Computed values

At the r²SCAN level, LiZn5Ga4 [R-3m] shows a formation energy from the elements of 0.06 eV atom⁻¹.

According to MACE-MPA-0 (machine-learned potential), ZrV$_3$O$_6$ [R$\bar{3}$] has a B$_0$ of 123 GPa.

At the optB88-vdW level, 211 MAX phase Ta$_2$AlC shows a density of electronic states g(E) within roughly 0.2 eV on either side of the Fermi level of 0.343 states/eV per atom.

At the rVV10 level, OsF$_2$I$_2$ [Cmmm] (remark: doubtful: the result may have an error that comes from the set-up or the analysis) shows a largest single-site spin moment (m$_{max}$) of 0.956 μ_B.

According to LDA, IrCo$_3$ [Pm$\bar{3}$m] (remark: doubtful) has a density of electronic states g(E) within roughly 0.2 eV on either side of the Fermi level of 1.453 states/eV per atom and a spin polarisation of the electronic states near the Fermi level of 3.06 %.

According to LDA, Ag$_2$Sn [Cmcm] (in the unit cell of Ag$_2$Al) has a calculated E$_{gap}$ of 0.00 eV.

At the BEEF-vdW level, YTi$_3$N$_4$ [P6$_3$/mmc] (remark: doubtful: it includes the strain energy of another functional's geometry) shows a formation energy from the elements of -1.57 eV atom⁻¹.

According to HSE06, IrPt$_4$Al$_5$ [P4/mmm] (in the unit cell of IrCo$_4$Al$_5$) has a density of electronic states g(E) within roughly 0.2 eV on either side of the Fermi level of 0.214 states/eV per atom.

According to HSE06, In$_3$BAs$_2$Sb$_2$ [P3m1] has a calculated E$_{gap}$ of 0.00 eV.

At the LDA level, CaYAg2Ga4 [Amm2] (-4.5% uniaxial strain along [100]) shows a density of electronic states g(E) within roughly 0.2 eV on either side of the Fermi level of 0.316 states/eV per atom.

At the r2SCAN+SOC level, TiRuIr$_2$ [P4/mmm] shows a density of electronic states g(E) within roughly 0.2 eV on either side of the Fermi level of 0.978 states/eV per atom.

At the HSEsol level, Sn$_6$Al$_2$PN [C2/m] shows a calculated E$_{gap}$ of 0.00 eV.

At the HSE06+D3(BJ) level, C$_2$N$_2$S$_3$ [Pnma] shows a calculated E$_g$^dir of 3.787 eV.

According to GLLB-SC, Sr$_2$Ca$_2$Sb$_2$Se [I4/mmm] has a calculated E$_{gap}$ of 2.03 eV.

According to PBEsol, Mo$_2$WAl [P4/mmm] has a θ$_D$ from the mean sound velocity of 365.1 K.

According to r²SCAN, In$_3$S$_4$ [Fd$\bar{3}$m] ((001)-plane biaxial strain: -2%) has a density of electronic states g(E) within roughly 0.4 eV on either side of the Fermi level of 0.326 states/eV per atom and a mean biaxial stress (tension positive) of -1.064 GPa.

According to PBEsol, KNaAl$_2$Ge$_2$ [P4mm] (pressure: 6 GPa) has a V/N of 20.4 Å^3/atom.

According to LDA, PbZnTe$_2$ [R3m] (+2% biaxial strain in (0001), no Poisson relaxation) has a lowest q = 0 optical phonon frequency ν$_{opt}$ (minus sign if imaginary) of 24.18 1/cm.

At the PBEsol level, Hg5S2Te3 [I-4m2] shows a polycrystalline shear modulus in the Voigt-Reuss-Hill approximation of 12.64 GPa, an E$_{Hill}$ of 34.82 GPa, an elastic constant C$_{11}$ of 73.16 GPa, an elastic constant C$_{12}$ of 29.28 GPa, an elastic constant C$_{13}$ of 41.84 GPa and an elastic constant C$_{33}$ of 55.75 GPa.

According to r²SCAN, Ni$_4$Ga$_3$Ge [R3] has a density of electronic states g(E) within roughly 0.2 eV on either side of the Fermi level of 0.242 states/eV per atom.

At the r²SCAN level, BaYSi$_4$ [P6/mmm] shows a V/N of 22.0 Å^3/atom.

According to HSE06@PBE, Mg$_2$SiGeO$_6$ [P1] (uniaxial strain ∥ [001]: -0.75%) has a calculated E$_{gap}$ of 2.48 eV.

According to HSE06, BiTiCaNaO₆ [F4̄3m, No. 216] has a formation energy from the elements of -2.09 eV atom⁻¹.

According to G0W0+BSE, Ca$_2$SnSe$_4$ [Cmmm] has a median optical transition energy of 5.743 eV.

At the PBEsol level, HfNbSi4C6 [Cm] shows a formation energy from the elements of 0.01 eV atom⁻¹.

At the r2SCAN+SOC level, B2 uranium monoarsenide shows a net spin moment of 1.42 μB per atom.

At the evGW@r2SCAN level, Ga2IBr [C2/m] (remark: doubtful) shows a calculated E$_g$^dir of 1.442 eV.

At the PBEsol level, V3B2 [P4/mbm] (-0.8% biaxial strain in the (001) plane) (remark: doubtful: two programs disagree under PBEsol) shows a spectral reflectance at 589 nm of 48.42 %, a k at 589 nm of 2.613 and a k at 193 nm of 2.517.

According to HSE12s, Mo$_2$Co$_5$NiAl$_4$ [I4/mmm] has a V/N of 11.5 Å^3/atom.

At the PBEsol level, TiCuAl$_2$ [P4/mmm] (in the unit cell of TiPtAl$_2$) shows a density of electronic states g(E) within roughly 0.2 eV on either side of the Fermi level of 0.557 states/eV per atom, an average Fermi velocity of 4.019 10⁵ m/s, a polycrystalline shear modulus in the Voigt-Reuss-Hill approximation of 62.63 GPa, an E$_{Hill}$ of 155.9 GPa, an elastic constant C$_{11}$ of 169.7 GPa and an elastic constant C$_{12}$ of 60.28 GPa.

At the N12 level, ReAu3Cu [C2/c] (-2% biaxial strain in the (100) plane) shows a density of electronic states g(E) within roughly 0.2 eV on either side of the Fermi level of 0.938 states/eV per atom, a spin polarisation of the electronic states near the Fermi level of -7.20 % and a largest single-site spin moment (m$_{max}$) of 0.592 μ_B.

According to r2SCAN+D3(BJ), PbRuO$_3$ [P2$_1$/m] (pressure: 2 GPa) (remark: doubtful) has a CBM effective mass of 2.88 m_e.